{"formula": "tetragonal BaAg2BSe4", "sg": "I-42m", "xc": "DFT-LDA", "electronic density of states near the Fermi level (within about 0.2 eV) [states/eV per atom]": 0.422}
{"formula": "YIr2P2", "case": "(100) film, about 8 Å thick (on the ordered crystal's own axes)", "xc": "HSE", "electronic density of states near the Fermi level (within about 0.2 eV) [states/eV per atom]": 0.246}
{"formula": "(11-20)-oriented trigonal Cr2Mn surface", "sg": "P-3m1", "case": "9.8 Å thin film", "xc": "vdW-DF3-opt1", "electronic density of states near the Fermi level (within about 0.2 eV) [states/eV per atom]": 1.494}
{"formula": "BaMg2Au", "sg": "Cmcm", "case": "(001) surface, 16.8 Å film", "xc": "r2SCAN+SOC", "electronic density of states near the Fermi level (within about 0.2 eV) [states/eV per atom]": 0.529}
{"formula": "UAs", "sg": "Fm-3m", "case": "(001) surface, 8.5 Å film", "xc": "r²SCAN", "electronic density of states near the Fermi level (within about 0.2 eV) [states/eV per atom]": 1.466, "spin polarization near the Fermi level [%]": 75.15, "maximum site-projected spin moment [μB]": 2.440}
{"formula": "Ta5W4Mo", "sg": "P4/mmm", "xc": "r2SCAN+SOC", "electronic density of states near the Fermi level (within about 0.2 eV) [states/eV per atom]": 0.700}
{"formula": "(010)-oriented orthorhombic VHf3NbC5 surface", "sg": "Imm2", "case": "9.0 Å thin film", "xc": "r2SCAN+SOC", "electronic density of states near the Fermi level (within about 0.2 eV) [states/eV per atom]": 0.206}
{"formula": "(010)-oriented orthorhombic HfIrAl2 surface", "sg": "Cmcm", "case": "9.6 Å thin film", "xc": "r2SCAN+SOC", "electronic density of states near the Fermi level (within about 0.2 eV) [states/eV per atom]": 0.458}